Si(111), with one H on each top Si atom, etch step (*Si)GeBr3 → *SiBr + GeBr2(g) (GeBr2 leaving), 1.15 nm² cell; transition-state theory on RPBE//r²SCAN+rVV10 (remark: r2SCAN+rVV10 missed its lab check on barriers); log10 of the rate constant of crossing the barrier in s⁻¹ (25 °C): -2.5; log10 of the rate constant of crossing the barrier in s⁻¹ (250 °C): 4.1; log10 of the rate constant of crossing the barrier in s⁻¹ (600 °C): 7.6
otherwise H-terminated Si(001)-(2×1), reaction SiH2CH3* → SiH* + CH4(g) (elimination from an adsorbed fragment; the group's CH3 leaves with one of its own H atoms) at the two atoms of one dimer (Ge-SiH2CH3 and Ge-H), surface supercell of 2.36 nm²; transition-state theory on rev-vdW-DF2//r²SCAN+rVV10 (remark: not checked against measurements); log10 of the rate constant of crossing the barrier in s⁻¹ (400 °C): -6.0; log10 of the rate constant of crossing the barrier in s⁻¹ (600 °C): -1.6; log10 of the rate constant of crossing the barrier in s⁻¹ (800 °C): 1.2; log10 of the rate constant of crossing the barrier in s⁻¹ (1000 °C): 3.1
a-Si3N4 with 4.3 NH2/nm² and 4.3 NH/nm², etch step (*N)SiF3 + HF(g) + H2O(g) → *NH + H2O(g) + SiF4(g) (HF breaking the last Si-N back bond, with H2O as the proton's relay; once the site has reacted with 2 HF; the site also has a dative bond to *NH2), target Si starting with three Si–F bonds (1.61, 1.61, 1.63 Å) and two Si–N bonds (1.72, 2.15 Å), 1.72 Å bond severed, in-plane cell area 1.16 nm²; transition-state theory on HSE06-D3(BJ)//r²SCAN+rVV10 (remark: r2SCAN+rVV10 missed its lab check on barriers; a higher saddle may lie on the way; its edge-sharing tetrahedra may be unusually reactive; one patch of a glass that a learned potential made; one site of one small amorphous model; the surface is metastable, as it has a lower form); log10 of the rate constant of crossing the barrier in s⁻¹ (from the adsorbed state, 25 °C): -11.8; log10 of the rate constant of crossing the barrier in s⁻¹ (from the adsorbed state, 250 °C): -1.8; log10 of the rate constant of crossing the barrier in s⁻¹ (from the adsorbed state, 600 °C): 3.5
hydroxylated α-cristobalite SiO2(101) with 4.9 single silanols per nm², reaction In-O-H* + Hf(NMe2)4 → In-O-Hf(NMe2)3* + HNMe2 (next cycle's ligand exchange; following O-H* + InMe3 → O-InMe2* + CH4 and then O-InMe2* + H2O → O-InMe(OH)* + CH4 and then O-InMe(OH)* + H2O → O-In(OH)2* + CH4; the grafted In is bonded to one O and one OH of the surface), surface supercell of 1.63 nm²; transition-state theory on RPBE//r²SCAN+rVV10 (remark: r2SCAN+rVV10 missed its lab check on barriers; a barrierless path may exist; a lower path may exist; the products lie above the transition state); log10 of the rate constant of crossing the barrier in s⁻¹ (from the adsorbed state, 100 °C): 10.2; log10 of the rate constant of crossing the barrier in s⁻¹ (from the adsorbed state, 200 °C): 10.7; log10 of the rate constant of crossing the barrier in s⁻¹ (from the adsorbed state, 300 °C): 11.0; log10 of the rate constant of crossing the barrier in s⁻¹ (from the adsorbed state, 400 °C): 11.2
2×1-reconstructed clean Si(001) surface at +3.0% biaxial in-plane strain, reaction P (adatom) + Si (top layer) → P (top layer) + Si (adatom) (an adatom's exchange into the top layer), surface supercell of 2.51 nm²; transition-state theory on r²SCAN+rVV10 (remark: not checked against measurements; a bare dimer is flat rather than buckled in some state; a structure isn't fully relaxed; its electronic state is in doubt; on this stretched face a flat dimer may be lower); log10 of the rate constant of crossing the barrier in s⁻¹ (400 °C): 5.1; log10 of the rate constant of crossing the barrier in s⁻¹ (600 °C): 6.9; log10 of the rate constant of crossing the barrier in s⁻¹ (800 °C): 8.1; log10 of the rate constant of crossing the barrier in s⁻¹ (1000 °C): 8.9